DFT results

Compound & Symmetry & Theory & Remark & Result \\
\hline
ScTi$_5$Ga$_3$ & P6$_3$/mcm, No. 193 & r²SCAN & - & total magnetic moment per atom 0.0 μB/atom \\
La$_6$RuIr$_2$Au & R3, No. 146 & r²SCAN & - & intensity reflection coefficient at 450 nm 49 %; intensity reflection coefficient at 550 nm 49 %; intensity reflection coefficient at 633 nm 48 %; intensity reflection coefficient at 650 nm 48 % \\
C$_5$H$_{10}$Ag$_2$N$_4$S$_2$ & P2/c, No. 13 & r²SCAN+rVV10 & - & average electron effective mass 1.90 m_e \\
ZrNiSb & F$\bar{4}$3m, No. 216 & r²SCAN & - & average Zr Bader charge 1.50 e; average Ni Bader charge -0.81 e; average Sb Bader charge -0.70 e \\
Zr4PdGa & P4/mcc & r²SCAN & - & heat of formation -0.5 eV per atom \\
Sr$_2$YbTaO$_6$ & P2$_1$/c, No. 14 & r²SCAN & - & average Sr Bader charge 1.62 e; average Yb Bader charge 2.14 e; average Ta Bader charge 3.00 e; average O Bader charge -1.40 e \\
Co$_3$OF$_5$ & Amm2, No. 38 & r²SCAN+U & - & depth of the other spin channel's band edge below the valence band maximum 0.17 eV; opposite-spin CBM relative to the overall CBM 2.19 eV \\
CaLaFeTaO6 & Pc & r²SCAN+U & - & principal component of the electric field gradient at the calcium site -2.19 ×10²¹ V/m²; electric field gradient asymmetry η at the calcium nucleus 0.24; magnitude of the Ca quadrupole coupling constant 2.16 MHz; position of the highest-frequency peak in the calcium NQR spectrum 0.460 MHz; principal component of the electric field gradient at the lanthanum site -10.9 ×10²¹ V/m²; electric field gradient asymmetry η at the lanthanum nucleus 0.43 \\
Rh3Sn2Ge & Cmcm & r²SCAN & - & DOS at E$_F$ with SOC 0.36 per eV per atom \\
KAu & Pm-3m & r²SCAN & - & mean K Bader volume 20.4 Å3; mean Au Bader volume 40.0 Å3 \\
BaHCl & P4/nmm, No. 129 & HSE06 & - & theoretical band gap 4.5 eV \\
TlAlSn2F8 & P-1 & r²SCAN & - & electron effective mass along a direction 15° from [110] 0.57 m_e; electron effective mass along a direction 5° from [1$\bar{1}$0] 2.3 m_e; m$_e$* (7° from c*) 7.1 m_e \\
MgZr$_6$Zn$_5$ & Immm, No. 71 & r²SCAN & - & (ρλ)_max (worst transport axis) 61.0 ×10⁻¹⁶ Ω m² \\
Y2Ru2Zn3 & C2/m & r²SCAN & - & bulk modulus B$_0$ 101 GPa \\
Zr$_6$MnIn$_2$ & P$\bar{6}$2m, No. 189 & r²SCAN & - & slope of ln(magnetic moment) vs. ln(volume) 2.92; K 88.2 GPa \\
Li$_3$In(PO$_4$)$_2$ & C2/m, No. 12 & r²SCAN & - & mean Li Bader volume 3.2 Å3; mean In Bader volume 11.2 Å3; mean P Bader volume 2.8 Å3; mean O Bader volume 14.4 Å3 \\
SrCu$_2$Ga$_3$ & Cmcm, No. 63 & r²SCAN & - & modulus of rigidity 49.6 GPa; modulus of elasticity 123 GPa; Poisson's ratio 0.24; D$_{calc}$ 6.57 g/cm3; K 78.3 GPa; A$_U$ 0.17 \\
Tl$_5$SbO$_5$ & Cmc2$_1$, No. 36 & r²SCAN & - & ΔE$_{hull}$ 0.0 meV atom⁻¹; energy of cohesion 3.51 eV per atom; D$_{calc}$ 9.07 g/cm3; ΔH$_f$ (incl. SOC) -0.978 eV per atom \\
Ni2FeGe & P4/mmm & r²SCAN & - & intensity reflection coefficient at 450 nm 60 %; intensity reflection coefficient at 550 nm 65 %; intensity reflection coefficient at 633 nm 66 %; intensity reflection coefficient at 650 nm 65 % \\
V$_3$CoNi$_2$ & P4/mmm, No. 123 & r²SCAN & - & principal component of the electric field gradient at the cobalt site 0.86 ×10²¹ V/m²; electric field gradient asymmetry η at the cobalt nucleus 0.00; magnitude of the Co quadrupole coupling constant 8.78 MHz; position of the highest-frequency peak in the cobalt NQR spectrum 1.88 MHz; principal component of the electric field gradient at the nickel site -1.71 ×10²¹ V/m²; electric field gradient asymmetry η at the nickel nucleus 0.00 \\
TlZnVF$_6$ & Imma, No. 74 & HSE06 & - & maximum absolute local magnetic moment on V (atomic-sphere integration) 1.53 μB \\
Ta$_3$V$_3$B$_4$ & Amm2, No. 38 & r²SCAN & - & (ρλ)_max (worst transport axis) 16.9 ×10⁻¹⁶ Ω m² \\
LiAc$_2$WO$_6$ & P2$_1$/c, No. 14 & r²SCAN+U & - & effective hole mass parallel to b 12 m_e; effective mass of holes at 14° to the bc-plane normal 15 m_e; valence-band hole effective mass at an angle of 14° to c 45 m_e \\
La$_4$Ni$_3$Pd & Pmm2, No. 25 & r²SCAN & metallic, and in good metals electrons carry most of the heat & Pugh's ductility index (B/G) 4.40; longitudinal sound velocity 3.27 km s⁻¹; S-wave velocity V$_S$ 1.36 km s⁻¹; mean acoustic wave velocity 1.54 km s⁻¹; Θ$_D$ 161 K; κ$_{ph}$,min 0.41 W/mK \\